W2EuSi2C (#123) by r2SCAN -> density 10.15 g/cm³, energy above competing phases 30 meV/atom, cohesive energy 6.18 eV/atom, states at Fermi level 0.44 per eV per atom
monoclinic cerium niobate by r2SCAN -> density 6.04 g/cm³, energy above competing phases -74 meV/atom, cohesive energy 7.01 eV/atom
BaFe2O2S2 (Fmmm) by r2SCAN -> density 3.78 g/cm³, energy above competing phases 118 meV/atom, cohesive energy 4.87 eV/atom
osarsite (OsAsS) (#14) by r2SCAN -> density 10.03 g/cm³, energy above competing phases -50 meV/atom, cohesive energy 5.09 eV/atom [experiment: density 10.07 g/cm³ (arsenopyrite type, 298 K, X-ray density)]
TiNi2Be3 (P6/mmm) by r2SCAN -> density 5.17 g/cm³, energy above competing phases 55 meV/atom, cohesive energy 4.64 eV/atom, states at Fermi level 0.50 per eV per atom
AlB2-type ZrB2 (P6/mmm) by PBE -> density 6.07 g/cm³, cohesive energy 7.25 eV/atom, states at Fermi level 0.10 per eV per atom [experiment: density 6.09 g/cm³ (X-ray density), cohesive energy 484.15 kcal/mol (derived from the formation enthalpy)]
SnTaO2F3 (P21/m), no spin by r2SCAN+rVV10 -> density 5.99 g/cm³, cohesive energy 5.72 eV/atom
cesium calcium bromide (CsCa2Br5) (#140) by r2SCAN -> density 3.87 g/cm³, energy above competing phases 51 meV/atom, cohesive energy 3.66 eV/atom
intermetallic YZnSn (#156) by r2SCAN -> density 6.60 g/cm³, energy above competing phases 37 meV/atom, cohesive energy 3.60 eV/atom, states at Fermi level 0.33 per eV per atom
gold tin fluoride (AuSnF8) (#15) by r2SCAN -> density 5.51 g/cm³, energy above competing phases 47 meV/atom, cohesive energy 3.15 eV/atom
Mg2OsSi (P63/mmc) by r2SCAN -> density 6.61 g/cm³, cohesive energy 4.31 eV/atom, states at Fermi level 0.545 per eV per atom
gadolinium gallium sulfide (Gd3GaS6) (#36) by PBE -> density 5.13 g/cm³, energy above competing phases -18 meV/atom, cohesive energy 4.96 eV/atom
SbCl5·H2O (#1) by optB86b-vdW -> density 2.58 g/cm³, energy above competing phases 96 meV/atom
TaFeSi (Pnma) by r2SCAN -> density 10.76 g/cm³, energy above competing phases -69 meV/atom, cohesive energy 6.29 eV/atom, states at Fermi level 0.57 per eV per atom
indium vanadium iodide (InVI3) (#161) by r2SCAN -> density 5.07 g/cm³, energy above competing phases 111 meV/atom, cohesive energy 2.80 eV/atom
lead gold oxide (PbAu2O4) (#88) by r2SCAN -> density 11.00 g/cm³, energy above competing phases -98 meV/atom, cohesive energy 3.59 eV/atom
lanthanum bismuth titanium oxide (LaBiTiO6) (#149) by PBE -> density 6.18 g/cm³, energy above competing phases 63 meV/atom, cohesive energy 5.73 eV/atom
RhTe6Cl3 (R-3c) by r2SCAN+D4 -> density 5.51 g/cm³, energy above competing phases -21 meV/atom
barium hafnium selenide (Ba2HfSe4) (#64) by r2SCAN+D3 -> density 5.93 g/cm³, energy above competing phases 9 meV/atom
strontium nickel fluoride (SrNiF6) (#166) by r2SCAN -> density 4.48 g/cm³, energy above competing phases -137 meV/atom, cohesive energy 4.21 eV/atom
cobalt chromium oxide (CoCrO3) (#155) by PBE -> density 5.73 g/cm³, energy above competing phases 31 meV/atom, cohesive energy 5.19 eV/atom
Mg4Ni2PtO8 (C2/m) by r2SCAN+U -> density 6.03 g/cm³, energy above competing phases 142 meV/atom
potassium nickel chloride (K2NiCl6) (#225) by r2SCAN+rVV10 -> density 2.75 g/cm³, energy above competing phases -13 meV/atom, cohesive energy 3.10 eV/atom
ordered Ca4MnSe1.5S3.5 (#166) by r2SCAN+rVV10 -> density 3.29 g/cm³, energy above competing phases 22 meV/atom, cohesive energy 4.86 eV/atom
P2HI5O2 (#1) by optB86b-vdW -> density 3.63 g/cm³
NiSnB2O6 (#148) by r2SCAN -> density 5.19 g/cm³, energy above competing phases -30 meV/atom, cohesive energy 5.84 eV/atom
Ti2Al (P63/mmc) by r2SCAN -> density 4.13 g/cm³, cohesive energy 4.66 eV/atom, states at Fermi level 1.005 per eV per atom
Ti2ClF5 (#38) by r2SCAN+rVV10 -> density 2.69 g/cm³, energy above competing phases 63 meV/atom, cohesive energy 5.28 eV/atom
ordered BSe0.5S0.5 (#160) by r2SCAN -> density 3.49 g/cm³, energy above competing phases 43 meV/atom, cohesive energy 4.78 eV/atom
manganese aluminum germanide (Mn5AlGe2) (#63) by r2SCAN -> density 6.55 g/cm³, energy above competing phases 31 meV/atom, cohesive energy 3.62 eV/atom, states at Fermi level 0.51 per eV per atom
potassium copper selenide (K2CuSe2) (#25), nonmagnetic calculation by r2SCAN -> density 3.50 g/cm³, cohesive energy 3.02 eV/atom
K2TeCl2F4 (#139) by r2SCAN+rVV10 -> density 2.76 g/cm³, energy above competing phases 88 meV/atom, cohesive energy 3.42 eV/atom